Computed values

When a Cu atom (in CuH3N2; bonded to N, and to O of the surface) of the adsorbed product of the step O-Cu(hfac)* + N2H4 → O-Cu(NHNH2)* + Hhfac (earlier: Cu(hfac)2 binds at O-H and loses hfac as Hhfac) on α-cristobalite SiO2 (101) with silanol number α_OH = 4.9 nm⁻² (single silanols) (adsorbed at an areal density of 0.61/nm²) is calculated with PBEsol ΔSCF on r2SCAN+rVV10 geometries (remark: not checked against measurements; the product may have lower forms; less sure for a transition metal in a compound), the core-level Cu 2p3/2 binding-energy shift (relative to Cu bonded to 2 O and 2 C in gaseous Cu(hfac)(vtms)) is -0.55 eV.

We ran HSE06 on r2SCAN geometries on a Ga atom (bonded to 5 O; 3.23 Å from the defect) at interstitial H (charge +1; as a hydroxyl; nearest metals Ga at 2.4 Å, Ga at 2.5 Å, Ga at 3.0 Å, Ga at 3.1 Å and Ga at 3.2 Å) in a-Ga2O3 (remark: such values missed their lab check; a learned potential made the glass) and found that its quadrupole interaction constant C_Q of the ⁷¹Ga nucleus is -8.0 MHz.

When Rh_i migration in tetragonal Ta4N3 (No. 139) (ordered-vacancy NaCl-type structure) is calculated with r2SCAN (remark: not checked against measurements; the ideal crystal is unstable in this method), the migration barrier within the (001) plane is 3.07 eV, the upper-bound activation energy for migration in three dimensions is 4.18 eV and the transition-state solution energy of Rh, highest saddle, vs. elemental bulk Rh is 7.74 eV.

When diamond (Fd-3m) with In_C defects at a concentration of 2.8×10²¹ cm⁻³ (site fraction 1.56%) (periodically doped with neutral impurities, r2SCAN cell parameters from before doping, excluding SOC) is calculated with HSE06 on r2SCAN geometries (remark: not checked against measurements; the valence band edge is ill-defined), the theoretical centroid of the lowest minority-spin in-gap impurity band above the VBM is 0.76 eV, the theoretical onset of the lowest minority-spin impurity band in the gap relative to E_VBM is 0.47 eV, the theoretical top of the lowest minority-spin impurity band in the gap above the valence band edge is 1.54 eV, the lowest in-gap impurity-band occupancy (minority spin) is 96 %, the localisation on the In atom of the lowest minority-spin in-gap impurity band is 28 % and the share of the lowest minority-spin intragap impurity band carried by the host atoms adjacent to the In dopant is 38 %.